Simulation summary

At the DFT (r2SCAN) level, Ba₂Sc₈Ni₇Sb₈S₂ [P4̄m2] shows a modulus of rigidity of 52 GPa and a modulus of elasticity in tension of 128 GPa.
At the DFT (r2SCAN) level, NaNdO₂ [I4₁/amd] shows a modulus of rigidity of 46 GPa and a modulus of elasticity in tension of 118 GPa.
At the DFT (r2SCAN) level, Gd3BiO6 [P-3m1] shows a formation enthalpy of -3.06 eV atom⁻¹.
According to DFT (r2SCAN), the (021) surface of Ir2Zn2Sb [Pcca] has a work function of 4.64 eV.
At the DFT (r2SCAN) level, MgGa₂GeP₄ [Pmn2₁] shows an atomic volume of 21.2 Å^3/atom.
At the DFT (r2SCAN) level, ZrGaAl [Cmmm] shows an incompressibility of 109 GPa.
According to DFT (r2SCAN), TcPt₃ [Pm3̄m] has a modulus of rigidity of 89 GPa and a modulus of elasticity in tension of 239 GPa.
According to DFT (r2SCAN), the (112) surface of Y2Ru2Sn [Immm] has a work function of 3.75 eV.
At the r2SCAN+rVV10 level, the (11-20) surface of Ta3Ru8Al3Sn2 [R-3m] shows a surface formation energy of 2.74 J/m².
According to r2SCAN+rVV10, NaAlTe₂ [I4̄2d] has a magnetic moment of 0.00 Bohr magnetons per atom.
According to DFT (r2SCAN), the (011) surface plane of LiCd₂AlSiP₄ [C2] has a surface formation energy of 0.81 J/m².
According to r2SCAN+rVV10, Ti₇Cd₂Al₂C₄ [P3̄m1] has a magnetic moment of 0.00 Bohr magnetons per atom.
According to r2SCAN+rVV10, the (110) surface of Cu2BeSiS4 [I-4] (against: water) (remark: a learned potential puts a cut that couldn't be used 0.14 J/m² lower) has an ionization energy (IE) calculated with a semilocal XC functional of 5.46 eV and a χ (semilocal DFT) of 3.35 eV.
At the r2SCAN+rVV10 level, CsCl-type RuSi shows an electronic DOS g(EF) of 0.118 per eV per atom.
At the a learned potential, on a structure that the potential relaxed and DFT didn't level, Mn₄Sb₈O₁₇ [P1] shows a V_MLIP (MLIP-relaxed geometry, not DFT-relaxed) of 15.33 Å^3/atom, an E_f (MLIP energy and geometry, not DFT-relaxed) of -1.642 eV atom⁻¹ and an energy relative to competing phases from a machine-learning potential, on a geometry optimized with the potential but not with DFT of 61 meV per atom.
According to r2SCAN+D4, RaZnAlSbTe₂ [P222₁] has a density of 5.92 g/cm³ and a formation energy ΔEcp relative to the most competing phases of 83 meV per atom.